Computed values

[r2SCAN+SOC] Ca9Ag18Cd2Ga16 (C2/m), pair in the far arrangement (remark: doubtful: it includes the strain energy of another functional's geometry): pair association energy (negative favors association) = -0.025 eV
[r2SCAN+D3(BJ)] KScO2 (P63/mmc): theoretical smallest direct gap = 4.805 eV
[r2SCAN+SOC] ZrAsS (Immm) (remark: doubtful: it includes the strain energy of another functional's geometry): heat of formation = -1.44 eV per atom
[MVS] YMnC2 (P63/mmc), neutral Mn vacancy, 32-atom cell: D(E) averaged from about 0.4 eV below to about 0.4 eV above E_F = 0.326 states/eV per atom, degree of spin polarisation around E_F = -4.26 %, total magnetization of the cell = 21.25 μ_B, largest local spin magnetic moment μ_spin = 3.336 μ_B
[DD-r2SCANH+SOC] AlSeAt (C2/m): theoretical maximum gap around the Fermi energy = 2.304 eV, theoretical E_gap (HOMO-LUMO) = 2.304 eV
[EAM (force field)] WNi3Pt3Cu5 (Cm) (remark: doubtful: it relaxed to a cell whose proportions differ from the given one's by over 8%): atomic volume = 12.3 Å³ per atom
[HISS] NiAgCu2In2(11-20) surface (P3m1), d_slab = 6.6 Å: theoretical E_gap = 0.00 eV
[HSE06 hybrid DFT] Mg2MnPd3(10-10) surface (P-3m1), d_slab = 11.4 Å (remark: not the ground state): theoretical E_gap = 0.00 eV
[DFT (PBEsol)] Nb3B4 (C2/m), Ta substituting for Nb (7-fold site), 1 in 15: substitution energy E_sub = -0.02 eV
[r2SCAN meta-GGA] Pt2STe3, sheet: EA = 4.34 eV
[SevenNet-0 (machine-learned potential)] TaNb2O6 (P42/mnm): VRH shear modulus G = 68.03 GPa, modulus of elasticity (Hill average) = 183.8 GPa, C11 = 271.5 GPa, C12 = 226.9 GPa, C13 = 141.2 GPa, C33 = 294.5 GPa
[BLYP] CdZn2S3(11-20) surface (R3m), d_slab = 3.9 Å: theoretical E_gap = 2.98 eV
[r2SCAN+SOC] Sn3Ge13 (Cm), neutral Sn vacancy (site 1 of 3), 48-atom cell, Sn-rich (remark: doubtful: it includes the strain energy of another functional's geometry): defect formation energy = 0.02 eV
[HSE06 hybrid DFT] Ba3Lu4O9 (R3): heat of formation = -3.34 eV per atom
[r2SCAN+D3(BJ)] MoReS3Se (Cm), sheet, 2 layers: cleaving energy = 0.49 J/m²
[r2SCAN meta-GGA] Y5Au4Al (P4/mmm), (101) surface, 10.5 Å film: work function φ = 3.59 eV
[HSE06 hybrid DFT] Ga5Al3As7Sb (Pm), neutral As vacancy (site 4 of 7), 32-atom simulation cell (remark: doubtful): total magnetization of the cell = 0.500 μ_B, largest local spin magnetic moment μ_spin = 0.057 μ_B
[HSE06 hybrid DFT] Cd2HgS2Se(010) surface (Imm2), d_slab = 8.4 Å: E_surf = 0.28 J/m²
[DFT (PBEsol)] ZrWSi, slab model of the (001) surface, film thickness ~8 Å, plane indexed on the ordered lattice, Ti replacing the outermost Zr atoms: mean nearest-neighbor separation = 2.563 Å, thickness between the outermost atoms = 6.347 Å, nearest-neighbor distance between a substituted site and the rest of the film = 2.612 Å
[HSE06 hybrid DFT] LiNaPb2Br6 (R3): atomic volume = 32.1 Å³ per atom
[DFT (PBEsol)] Si3GeC6 (Cm): atomic volume = 9.9 Å³ per atom
[DFT-LDA] KNaHg2Br6 (R-3), (11-20) surface, 14.2 Å film: EA = 4.48 eV
[MACE-MPA-0 (machine-learned potential)] SrRhNiSb2 (P4/nmm) (remark: without LO-TO splitting): top zone-centre optical mode = 191 cm⁻¹
[DFT-LDA] Ca2Pt3Zn (R-3m), neutral Zn vacancy, 24-atom cell, chemical potentials of the pure elements (remark: doubtful: it includes the strain energy of another functional's geometry): defect formation energy = 2.25 eV
[HSE06 hybrid DFT] LiAlO2 (I41/amd), (110) surface, 8.2 Å film: EA = 1.57 eV
[HSE06 hybrid DFT] Sc6Ir5Pt (Cmmm), neutral Sc-on-Ir antisite (site 1 of 3), 36-atom cell, chemical potentials of the pure elements (remark: doubtful: it includes the strain energy of another functional's geometry): defect formation energy = 3.06 eV
[r2SCAN-L] FeCoPt2O6 (Cmmm): net magnetic moment μ = 0.50 μ_B/atom
[vdW-DF2] RhAg8 (I4/mmm): D(E) averaged from about 0.2 eV below to about 0.2 eV above E_F = 0.380 states/eV per atom
[HSE06 hybrid DFT] CsCrTe2 (R-3m), neutral Te-on-Cr antisite, 28-atom cell, from the pure elements (remark: doubtful: it includes the strain energy of another functional's geometry): defect formation energy = 2.58 eV
[HISS] CoCuInBi(010) surface (Pmc21), d_slab = 5.5 Å: D(E) averaged from about 0.2 eV below to about 0.2 eV above E_F = 0.254 states/eV per atom, largest local spin magnetic moment μ_spin = 1.919 μ_B
[HSE06 hybrid DFT] TiMnGaC (P-6m2), neutral Mn vacancy, 32-atom cell: D(E) averaged from about 0.4 eV below to about 0.4 eV above E_F = 0.300 states/eV per atom, degree of spin polarisation around E_F = 24.17 %, total magnetization of the cell = 17.11 μ_B, largest local spin magnetic moment μ_spin = 3.107 μ_B
[DFT (PBEsol)] TlCoCl3(10-10) surface (P63/mmc), d_slab = 5.9 Å: theoretical E_gap = 0.00 eV